| compound | case | method | remark | energy change on adsorption of the intact molecule (negative if bound) [eV] |
|---|---|---|---|---|
| OH-terminated amorphous SiO$_{2}$ (4.1 OH nm⁻²) | bis(ethylcyclopentadienyl)ruthenium adsorbed on a full inhibitor layer of butyltrihydroxysilane (bound by Si(nBu)(OH)3 + H* → SiC4H11O2* + H2O; 2.8 per nm²), less one molecule per cell,, surface cell area 1.45 nm² | r2SCAN+rVV10 | not checked against measurements; one patch of a glass that a learned potential made; the slab has a lower form | -1.04 |
| amorphous Al2O3 with 7.2 OH per nm², carrying the product of Ru(dmbd)(CO)3 → Ru(dmbd)(CO)2* + CO | H2 adsorbed, 1.11 nm² cell | HSE06-D3(BJ)//r2SCAN+rVV10 | not checked against measurements; one patch of a glass that a learned potential made; the slab has a lower form | -0.13 |